With r2SCAN ΔSCF, we obtain for an O atom (neighbours Ga at 1.85 Å (which has 4 O), In at 2.06 Å (4 O), In at 2.10 Å (4 O); 2.82 Å from the defect) at an O vacancy holding one H (charge -1; as H on metal; the missing O was bonded to 1 In and 2 Zn; nearest metals In at 1.7 Å, Zn at 1.8 Å, Zn at 1.9 Å, Zn at 2.5 Å and Zn at 3.2 Å) in amorphous InGaZnO4 of low density (5.24 g/cm³) (remark: not checked against measurements; a learned potential made the glass; metals trap two of the electrons, and in HSE06 such forms are almost never as stable as charge +1; without the cell's charged background, about 0.2 eV higher per unit of positive charge) an O 1s core-level shift (CLS) from the mean O binding energy in the pristine film of 0.29 eV.